Calculated properties

r2SCAN+rVV10 run on strontium sulfite (SrSO3) in R3m, #160 finished: net spin moment = 0.0 μ_B/atom
r2SCAN meta-GGA run on RbAg4As2 (rubidium silver arsenide) in R-3m, #166 finished: net spin moment = 0.0 μ_B/atom
r2SCAN meta-GGA run on Ba2ZnH6 (barium zinc hydride) in C2, #5 finished: net spin moment = 0.0 μ_B/atom
DFT (PBE) run on LiLaGeO4 in I-4, #82 finished: net spin moment = 0.0 μ_B/atom
HSE06 hybrid DFT run on MgZnO2 (magnesium zinc oxide) in I-42d, #122 finished: net spin moment = 0.0 μ_B/atom
r2SCAN meta-GGA run on K2Li2PdH4 (potassium lithium palladium hydride) in I4/mmm, #139 finished: net spin moment = 0.0 μ_B/atom
r2SCAN+rVV10 run on Cs2HgGePo4 in I-42m finished: net spin moment = 0.0 μ_B/atom
rev-vdW-DF2 run on LaHCl in R-3m, #166 finished: net spin moment = 0.0 μ_B/atom
r2SCAN meta-GGA run on TiBe2CN in P-3m1, #164 finished: net spin moment = 0.0 μ_B/atom
DFT (PBE) run on Li-Tm-Ir compound LiTmIr2 in Fm-3m, #225 (remark: 4f moments left out) finished: net spin moment = 0.0 μ_B/atom
r2SCAN meta-GGA run on cesium tellurite (Cs2TeO3) in P-3, #147 finished: net spin moment = 0.0 μ_B/atom
r2SCAN+U+rVV10 run on KLaCo2O5 (potassium lanthanum cobalt oxide) in P4/mmm, #123 finished: net spin moment = 0.0 μ_B/atom